First-principles data

r2SCAN+D3(BJ) gives a sheet of TaSn2S4Se2 (Cm) (2 layers) (remark: doubtful) a workfunction of 5.5 eV.

optB88-vdW gives a (110)-oriented NbTiC2 surface (P4/mmm) (4.4 Å slab) (remark: doubtful) a workfunction of 3.9 eV.

GGA-PBEsol gives a (11-20)-oriented SnY2C surface (P6_3/mmc) (9.0 Å slab) a workfunction of 2.8 eV.

r²SCAN predicts that the (110) surface of Nb8Mo (I4/mmm) (13.8 Å film) has a workfunction of 4.6 eV.

HSE06 predicts that a (101)-oriented SnGaPt4 surface (P4/mmm) (3.4 Å slab) has a workfunction of 5.1 eV.

HSE06 predicts that a (001) thin film of ZrSc2Mg2 (roughly 11 angstroms thick, using the ordered phase's crystallographic axes, outermost magnesium atoms replaced by silver) has a workfunction of 3.9 eV.

GGA-PBEsol predicts that Si_As in a sheet of MnAsS4 (1 out of 6) has a workfunction of 5.6 eV.

HSE06 gives a (010)-oriented AlTa3 surface (Cmcm) (9.5 Å slab) a workfunction of 4.5 eV.